Simulation summary

YCuSn₂S₄ (yttrium copper tin sulfide) [P2/m]
functional: M11
theoretical minimum vertical band gap: 5.370 eV

PtZrSnSe₆ (platinum zirconium tin selenide) [P312], same cell size and shape as HfZrSnSe₆
functional: vdW-DF-cx
theoretical minimum vertical band gap: 0.678 eV

cadmium pyrotantalate (Cd₂Ta₂O₇) [C2/m], same cell size and shape as Ca₂Ta₂O₇
functional: DFT-HSE06
theoretical minimum vertical band gap: 4.850 eV

C₆H₁₈F₂N₂Pd [C2/m]
functional: r²SCANh
theoretical minimum vertical band gap: 3.699 eV

C₅H₈NO₃PS [P2₁/c], 1.5 GPa
functional: DD-r²SCANH
theoretical minimum vertical band gap: 5.327 eV

TiSb₂O₆F₂ [P3̄m1]
functional: GW (G0W0@r²SCAN)
theoretical minimum vertical band gap: 3.633 eV

ordered CdSe₀.₇₅Te₀.₂₅ [Cm], (100) plane strained biaxially by +2.4%, remaining dimensions unchanged
functional: DFT (LDA)
remark: doubtful: the gap is so narrow that the bands may be crossed or inverted
theoretical minimum vertical band gap: 0.049 eV

Si₃Ge₂Sn [I4̄m2]
functional: DFT-HSE06
theoretical minimum vertical band gap: 0.795 eV

Sn₂ZnO₃ (tin zinc oxide) [P2₁/m]
functional: DFT-HSE06
theoretical minimum vertical band gap: 1.358 eV

Ba₃As₂S₈ [P3̄m1]
functional: DD-r²SCANH
theoretical minimum vertical band gap: 2.736 eV
50th-percentile optical transition energy: 7.803 eV

PdSBr [C2/m]
functional: vdW-DF-cx
theoretical minimum vertical band gap: 0.829 eV

RbBaCl₃ (rubidium barium chloride) [P4/mbm]
functional: PBE0
theoretical minimum vertical band gap: 6.574 eV

Na₂HgSnCl₆ (sodium mercury tin chloride) [R3]
functional: DFT-HSE06
theoretical minimum vertical band gap: 2.869 eV

C₂P₂O₆Te₂ [C2/c], 6 GPa
functional: HSE06+D3
theoretical minimum vertical band gap: 2.637 eV
mh* (harmonic average over directions): 0.435 m_0

cadmium niobate (Cd₂Nb₂O₇) [C2/m]
functional: DD-PBE0
theoretical minimum vertical band gap: 5.528 eV

MgGe₂Sn₂O₅ [Cm], same cell size and shape as MgCd₂Sn₂O₅
functional: DFT-PBEsol
remark: doubtful: a control may not isolate what it is meant to, or may not be quite as described
theoretical minimum vertical band gap: 1.546 eV

InGaWO6 [P-31c], -0.5% uniaxial strain along [0001]
functional: DFT-r2SCAN
theoretical minimum vertical band gap: 3.182 eV

silver sesquioxide (Ag₂O₃) [Fdd2], (100) plane strained biaxially by +2%, remaining dimensions unchanged
functional: evGW@r²SCAN
theoretical minimum vertical band gap: 1.558 eV

tungsten(IV) selenide (WSe₂) [P6̄m2], 0.5 GPa
functional: rev-vdW-DF2
theoretical minimum vertical band gap: 1.550 eV
measured: WSe2 (2H, P63/mmc) at ambient pressure: smallest direct gap = 1.73 eV

SrPb₂SnTe₄ (strontium lead tin telluride) [P4/mmm]
functional: DFT-HSE06
theoretical minimum vertical band gap: 1.229 eV
mh* (harmonic average over directions): 0.177 m_0

B₂F₃I₃ [P6̄], 1 GPa
functional: evGW0@PBEsol
theoretical minimum vertical band gap: 4.910 eV

CdZnTe2 [Pna21], -3.6% uniaxial strain along [001], other dimensions held
functional: DFT-HSE06
theoretical minimum vertical band gap: 1.998 eV

InGaAlSb3 [Cm], +1.5% uniaxial strain along [001]
functional: DFT-HSE06
theoretical minimum vertical band gap: 0.956 eV
strain energy: 1.226 meV atom⁻¹
tension-positive uniaxial stress: 0.862 GPa

Hf₂TiSiO₈ [P2/m], 3 GPa
functional: DFT-HSE06
theoretical minimum vertical band gap: 3.880 eV

InHgGaF6 [P312]
functional: DFT-HSE06
theoretical minimum vertical band gap: 2.363 eV
50th-percentile optical transition energy: 6.755 eV

CuPt-ordered GaP₀.₅As₀.₅ [R3m], 0.5 GPa
functional: HSE06@PBE
theoretical minimum vertical band gap: 1.825 eV
measured: GaP0.5As0.5 (alloy, F-43m): smallest direct gap = 2.04 eV (polycrystal, 1e+17 carriers per cm³, 300 K, electroreflectance)

CCl₃F [Pnma], 6 GPa
functional: r²SCAN+D3(BJ)
theoretical minimum vertical band gap: 5.185 eV

Al₂B₂P₃Sb [R3m]
functional: DFT-HSE06
theoretical minimum vertical band gap: 1.461 eV

PbB2O4 [Cccm]
functional: DD-r²SCANH
theoretical minimum vertical band gap: 4.546 eV
50th-percentile optical transition energy: 10.85 eV

C₃H₁₂AlN [R3m]
functional: HSE06+D3(BJ)
theoretical minimum vertical band gap: 6.832 eV

Cs2PoI6 [Fm-3m]
functional: DFT-HSE06
theoretical minimum vertical band gap: 2.577 eV

FeN3O3Br [P63mc], at 3 GPa
functional: r²SCAN+rVV10
theoretical minimum vertical band gap: 1.414 eV